Compound & Theory & Work of separation [J/m²] & Shortest distance across [Å] & Contact potential [eV] \\
\hline
Pnma NiSi(011) on Fm-3m Cu(111) & r²SCAN+rVV10 & 3.04 & 2.20 & -0.170 \\